trigonal lithium terbium arsenide (Li₃TbAs₂) (space group P3̄m1, no. 164)
functional: r2SCAN meta-GGA
electric field gradient V_zz at As: 0.85 ×10²¹ V/m²
arsenic electric field gradient (EFG) asymmetry parameter: 0.00
As quadrupolar coupling constant C_Q (absolute value): 6.38 MHz
As NQR frequency ν_NQR (highest line): 3.19 MHz

tetragonal yttrium copper indium germanide (Y₂Cu₄InGe₃) (space group P4̄m2, no. 115)
functional: r2SCAN meta-GGA
electric field gradient V_zz at Y: 4.09 ×10²¹ V/m²
yttrium electric field gradient (EFG) asymmetry parameter: 0.46
electric field gradient V_zz at In: -12.7 ×10²¹ V/m²
indium electric field gradient (EFG) asymmetry parameter: 0.00
In quadrupolar coupling constant C_Q (absolute value): 237 MHz
In NQR frequency ν_NQR (highest line): 39.4 MHz

Y2Ni6B (space group R-3m)
functional: r2SCAN meta-GGA
electric field gradient V_zz at Y: -1.89 ×10²¹ V/m²
yttrium electric field gradient (EFG) asymmetry parameter: 0.00
electric field gradient V_zz at Ni: 2.08 ×10²¹ V/m²
nickel electric field gradient (EFG) asymmetry parameter: 0.85
Ni quadrupolar coupling constant C_Q (absolute value): 8.16 MHz
Ni NQR frequency ν_NQR (highest line): 4.54 MHz

tetragonal intermetallic BaYGa₂ (space group P4/mmm, no. 123)
functional: r2SCAN meta-GGA
electric field gradient V_zz at Ga: -0.23 ×10²¹ V/m²
gallium electric field gradient (EFG) asymmetry parameter: 0.00
Ga quadrupolar coupling constant C_Q (absolute value): 0.940 MHz
Ga NQR frequency ν_NQR (highest line): 0.470 MHz

tetragonal intermetallic CuAgZn₆ (space group P4/mmm, no. 123)
functional: r2SCAN meta-GGA
electric field gradient V_zz at Cu: 0.28 ×10²¹ V/m²
copper electric field gradient (EFG) asymmetry parameter: 0.00
Cu quadrupolar coupling constant C_Q (absolute value): 1.48 MHz
Cu NQR frequency ν_NQR (highest line): 0.738 MHz
electric field gradient V_zz at Ag: 0.50 ×10²¹ V/m²
silver electric field gradient (EFG) asymmetry parameter: 0.00

orthorhombic K₈Sb₂Po (space group Immm, no. 71)
functional: r2SCAN+rVV10
electric field gradient V_zz at Sb: -5.55 ×10²¹ V/m²
antimony electric field gradient (EFG) asymmetry parameter: 0.17
Sb quadrupolar coupling constant C_Q (absolute value): 72.9 MHz
Sb NQR frequency ν_NQR (highest line): 21.7 MHz
electric field gradient V_zz at Po: 19.3 ×10²¹ V/m²
polonium electric field gradient (EFG) asymmetry parameter: 0.20

orthorhombic strontium uranium sulfide (Sr₂US₄) (space group Pbam, no. 55)
functional: r2SCAN+rVV10
electric field gradient V_zz at Sr: -3.37 ×10²¹ V/m²
strontium electric field gradient (EFG) asymmetry parameter: 0.99
Sr quadrupolar coupling constant C_Q (absolute value): 24.9 MHz
Sr NQR frequency ν_NQR (highest line): 3.79 MHz

CuSn2TeS3 (space group R-3m)
functional: r2SCAN+rVV10
electric field gradient V_zz at S: -4.87 ×10²¹ V/m²
sulfur electric field gradient (EFG) asymmetry parameter: 0.38
S quadrupolar coupling constant C_Q (absolute value): 8.17 MHz
S NQR frequency ν_NQR (highest line): 4.18 MHz